Ag_{Hg} (next to 1 Se and 3 Te) in Cd₄Hg₂Se₃Te₃ [P3m1] (substitution level 1/6) was studied in OFR2 (remark: doubtful: the moment doesn't fit the electron count, so bands are partly filled on this k-mesh), where its net spin magnetisation per cell equals 0.555 μ_B and its maximum site-projected spin moment equals 0.058 μ_B.

Within TM, Ba_{Ca} (6-fold site) in Ca₄IrO₆ (calcium iridium oxide) [R3̄c] (substitution level 1/16) is found to have a net spin magnetisation per cell of 4 μ_B and a maximum site-projected spin moment of 0.616 μ_B.

Te substituting for Cl in Cs2AgInCl6 [I4/mmm] (1 in 18) was studied in DFT (PBEsol), where its net spin magnetisation per cell equals 0.901 μ_B and its maximum site-projected spin moment equals 0.377 μ_B.

Zn_{Ta} in M-type LuTaO₄ (substitution level 1/4) was studied in DFT (r2SCAN), where its net spin magnetisation per cell equals 3 μ_B and its maximum site-projected spin moment equals 0.774 μ_B.

Rh_{Ni} in BaCo₃NiO₈ (barium cobalt nickel oxide) [R3̄m] (substitution level 1/4) was studied in EV93, where its net spin magnetisation per cell equals 5.007 μ_B and its maximum site-projected spin moment equals 0.350 μ_B.

Within vdW-DF-C09, Clᵢ⁰ in KGeVCl₆ [P312] (supercell of 27 atoms) is found to have a net spin magnetisation per cell of 5 μ_B and a maximum site-projected spin moment of 1.697 μ_B.

A vanadium substitutional on Ga in zinc-blende GaAs [F4̄3m] (substitution level 1/16) was studied in DFT-LDA, where its net spin magnetisation per cell equals 2 μ_B and its maximum site-projected spin moment equals 1.928 μ_B.

Bi_{Sn} in orthorhombic perovskite SrSnO₃ [Pnma] (substitution level 1/8) was studied in DFT-LDA (remark: doubtful: the moment doesn't fit the electron count, so bands are partly filled on this k-mesh), where its net spin magnetisation per cell equals 0.896 μ_B and its maximum site-projected spin moment equals 0.147 μ_B.